Simulation summary

compound & symmetry & functional & E$_{f}$ [eV per atom] \\
\hline
lithium monophosphide & P2$_{1}$/c, no. 14 & GGA-PBEsol & -0.55 \\